Simulation summary

## reaction Mo((CH3)3CN)* + O* → Mo(CH3C(CH2)(CH3)N)* + OH* on Mo(111)
rev-vdW-DF2 results
remark: this method missed its lab check
activation barrier from the separately adsorbed reactants: 1.10 eV

## step from cyclo[CCH(O)CHCHCHCH]* and O* (initial state) to cyclo[CCCH(O)CHCHCH]* and OH* (final state) on the Ru(101̄1) facet
r2SCAN+rVV10//rev-vdW-DF2 results
remark: the same calculation in rev-vdW-DF2 missed its lab check
activation barrier from the separately adsorbed reactants: 1.63 eV